Simulation summary

Compound; Case; Theory; Remark; Result
free-standing (101) slab of polar orthorhombic (Pca21) Hf0.5Zr0.5O2 with 12 cation layers; polar axis [001], Hf planes alternating with Zr planes, adsorbed F⁻ (positive face) and F on O sites (negative face), each at a coverage of 1 per 37 Å²; r2SCAN+rVV10; not checked against measurements; "mean cation Bader charge in cation layer 1 (counted from the polarization's positive face) 2.62 e; mean cation Bader charge in cation layer 2 (counted from the polarization's positive face) 2.66 e; mean cation Bader charge in cation layer 3 (counted from the polarization's positive face) 2.67 e; mean cation Bader charge in cation layer 4 (counted from the polarization's positive face) 2.67 e; mean cation Bader charge in cation layer 5 (counted from the polarization's positive face) 2.67 e; mean cation Bader charge in cation layer 6 (counted from the polarization's positive face) 2.67 e"
freestanding ZrO2 membrane with (110) faces and 8 cation layers, derived from the monoclinic P21/c polymorph; 39 Å² surface cell, 1 O swapped for NH on each of the top and bottom faces; r2SCAN+rVV10; not checked against measurements; "mean cation Bader charge in cation layer 1 (counted from the surface, mean of both faces) 2.57 e; mean cation Bader charge in cation layer 2 (counted from the surface, mean of both faces) 2.63 e; mean cation Bader charge in cation layer 3 (counted from the surface, mean of both faces) 2.67 e; mean cation Bader charge in cation layer 4 (counted from the surface, mean of both faces) 2.67 e"